Simulation summary

According to SevenNet-0 (machine-learned potential), TiSiC2 (P63mc) has a volume per atom of 11.6 Å³/atom.